crystal, case, functional, remark, "passivation reaction energy Er (products minus reactants) using H2 molecules as the reference, with the Fermi level halfway between the In0.5Ga0.5As band edges [eV]"
H added to a regular As-As bond near the interface of Al2O3 on the As-terminated (001) face of In0.5Ga0.5As, "within In0.5Ga0.5As at 1.2 Å from interface 2, formed by Al2O3 and the lower In0.5Ga0.5As(001) surface terminated by arsenic", DFT-r2SCAN, one site in one model; a lower state of another sort isn't counted; the passivant doesn't stay bonded at the defect; not checked against measurements, -0.39